At the SOGGA11 level, Cd₃MgS₂Se₂ in #65 (uniaxial strain ε = +1% along [010]) shows an energy relative to the unstrained structure of 0.588 meV atom⁻¹ and a uniaxial stress σ (positive in tension) of 1.197 GPa.

According to r2SCAN, Si5C in P2/m (-0.75% biaxial strain in the (001) plane) has a lattice parameter a of 6.223 Å, a unit cell dimension b of 3.544 Å, a cell length c of 8.865 Å, a density of 2.589 g/cc, an average nearest-neighbor distance ⟨dNN⟩ of 2.080 Å and a minimum first-shell coordination distance d_min of C of 1.630 Å.

According to optB88-vdW, Pd7Cu in I4/mmm has a DOS near EF (about ±0.2 eV) of 1.472 states/eV per atom.

At the WC level, RbTlZn2Sb2 in P-3m1 (remark: doubtful: the gap is so narrow that the bands may be inverted) shows a me* of 0.04 m_0.

At the PBEsol level, RuNiCu3Al5 in P4mm shows a cell volume per atom of 12.7 Å3/atom.

According to PBEsol, CoPt₂Ni₃Si₆ in #99 (uniaxial strain ε = -1% along [110]) has a cell volume per atom of 12.3 Å3/atom.

At the LDA level, PbBeZn₂Te₄ in #156 shows a formation energy from the elements of -0.25 eV/atom.

At the r2SCAN level, HfZr₆N₇ in #166 (pressurized to 12 GPa) shows a DOS near EF (about ±0.4 eV) of 0.308 states/eV per atom.

According to PBEsol, Sn₂C₃Si₃ in #38 has a DOS near EF (about ±0.2 eV) of 0.324 states/eV per atom.

According to r2SCAN, HfTi₂PdNi₃P₄ in #6 (pressurized to 8 GPa) has a DOS near EF (about ±0.4 eV) of 0.321 states/eV per atom.

At the PBEsol level, Lu₂ZnPtO₆ in #12 shows a hole effective mass (harmonic mean over directions) of 1.557 m_0.

At the r2SCAN level, Ta₂O₅ in #62 shows a density of 7.496 g/cc, an average nearest-neighbor distance ⟨dNN⟩ of 1.945 Å, a lattice parameter a of 10.32 Å and a unit cell dimension b of 3.809 Å. Experiment gives Ta2O5 (phase not stated) a density of 8.2 g/cm³ (given as specific gravity).

At the LDA level, TiNb2Ge2 in P4/mbm shows a theoretical band gap of 0.00 eV.

At the r2SCAN level, Pd₂Cu₂Sn in #12 (under biaxial strain of +1% in the (001) plane) shows a reflectance (589 nm) of 57.82 %, a refractive index at a wavelength of 589 nm of 1.611, an extinction coefficient at 589 nm of 2.909, a refractive index at a wavelength of 193 nm of 1.541 and an extinction coefficient at 193 nm of 1.732.

At the r2SCAN level, Mo₃Rh₄Ni in #35 shows a formation energy from the elements of -0.05 eV/atom.

At the MS-B86bl level, MnZn2InN in P4/mmm shows a magnetic moment per atom of 0.68 μ_B/atom.